Simulation summary

crystal & space group & method & remark & formation enthalpy [eV per atom] \\
\hline
CuTa2O6 & P-1 & r²SCAN & doubtful: it includes the strain energy of another functional's geometry & -2.49 \\
Sr2ZrO4 & Pbam & HSE & - & -3.20 \\